Simulation summary

LDA predicts that Y3Al (Pm-3m, no. 221) has a ΔHf of -0.22 eV atom⁻¹.

LDA gives Ba2AuO4 (I4/mmm) a ΔHf of -2.05 eV atom⁻¹.

HSE06 gives HfVSn (I4/mmm, no. 139) a ΔHf of -0.27 eV atom⁻¹.

MS2 gives Mg3MoO6 (R3, no. 146) (remark: doubtful: it includes the strain energy of another functional's geometry) a ΔHf of -2.45 eV atom⁻¹.

SevenNet-0 (machine-learned potential) gives KAuSe2 (P4/mbm, no. 127) a ΔHf of -0.62 eV atom⁻¹.

LAK predicts that Y2PdAuAl4 (Amm2, no. 38) (remark: doubtful: it includes the strain energy of another functional's geometry) has a ΔHf of -0.73 eV atom⁻¹.

PBEsol predicts that Ca2Rh3Cd (R-3m, no. 166) has a ΔHf of -0.35 eV atom⁻¹.

r²SCAN gives Pt6AuBi (Fm-3m, no. 225) a ΔHf of 0.01 eV atom⁻¹.

optB88-vdW gives Y3Sc2In2N7 (R-3m, no. 166) (remark: doubtful: it includes the strain energy of another functional's geometry) a ΔHf of -1.40 eV atom⁻¹.

PET-OMat-S (machine-learned potential) gives HfFe5 (F-43m, no. 216) a ΔHf of -0.13 eV atom⁻¹.

PBEsol gives CoFe2Cu2 (P2/m) a ΔHf of 0.14 eV atom⁻¹.

PET-MAD-S 1.6+D3(BJ) (machine-learned potential) predicts that RbNaMg2P2 (P4mm, no. 99) has a ΔHf of -0.76 eV atom⁻¹.

PBEsol gives K2NaTiOF5 (I4mm, no. 107) a ΔHf of -3.06 eV atom⁻¹.

PET-OMat-S (machine-learned potential) gives Na2Pb2Se3 (C2/m) a ΔHf of -0.76 eV atom⁻¹.

MACE-MPA-0 (machine-learned potential) gives Cr2MoSi (Ama2, no. 40) a ΔHf of -0.25 eV atom⁻¹.

PBEsol predicts that HgInAsSe (R3m, no. 160) has a ΔHf of -0.22 eV atom⁻¹.

r²SCAN predicts that MnCu2Al3 (Cmmm, no. 65) has a ΔHf of -0.24 eV atom⁻¹.

PBEsol predicts that TlInCl3 (R3, no. 146) has a ΔHf of -1.03 eV atom⁻¹.

PBEsol predicts that Ba2B2S5 (P1, no. 1) has a ΔHf of -1.23 eV atom⁻¹.

PET-OMAD-S (machine-learned potential) gives TaTi3Au2 (Amm2) a ΔHf of -0.28 eV atom⁻¹.

r²SCAN+D3(BJ)-ATM gives Ba3B2Ti3O12 (P-62m, no. 189) a ΔHf of -3.25 eV atom⁻¹.

HSE06 predicts that SrCa3Cd2O6 (C2, no. 5) has a ΔHf of -2.31 eV atom⁻¹.

HSE06 predicts that GaSbSSe3 (P1, no. 1) has a ΔHf of -0.34 eV atom⁻¹.

HSE06 gives Ti2MnB2 (Cmmm, no. 65) a ΔHf of -0.52 eV atom⁻¹.

r²SCAN-L gives Mg3Zn3GeO8 (C2/m, no. 12) (remark: doubtful: it includes the strain energy of another functional's geometry) a ΔHf of -2.12 eV atom⁻¹.

BEEF-vdW predicts that TiNbCuAl5 (P4/mmm, no. 123) has a ΔHf of -0.27 eV atom⁻¹.

vdW-DF-cx gives Ag2Hg2Sc2TeS5 (P1) (remark: doubtful: it includes the strain energy of another functional's geometry) a ΔHf of -0.83 eV atom⁻¹.

r²SCAN predicts that IrSbS (Pca21, no. 29) has a ΔHf of -0.60 eV atom⁻¹.

MACE-MPA-0 (machine-learned potential) predicts that YScPtPd (F-43m, no. 216) has a ΔHf of -1.04 eV atom⁻¹.

HSE06 predicts that SrRhSi (P4/nmm, no. 129) has a ΔHf of -0.91 eV atom⁻¹.

optB88-vdW gives TiRhAl6 (P4/mmm) (remark: doubtful: it includes the strain energy of another functional's geometry) a ΔHf of -0.42 eV atom⁻¹.

WC predicts that HgZn3SeTeS2 (Pmm2, no. 25) (remark: doubtful: it includes the strain energy of another functional's geometry) has a ΔHf of -0.51 eV atom⁻¹.